DFT results

compound & case & method & Hirshfeld charge on the As atom [e] & Hirshfeld charge on the lone O on the central As [e] & Hirshfeld charge on the hydroxo ligand [e] & Hirshfeld spin population on the As atom & Hirshfeld spin population on the lone O on the central As & Hirshfeld spin population on the hydroxo ligand \\
\hline
gaseous AsO(OH)⁻ & doublet, anion of: hydroxooxoarsenic & ωB97X-D3(BJ) & -0.12 & -0.57 & -0.30 & 0.71 & 0.22 & 0.07 \\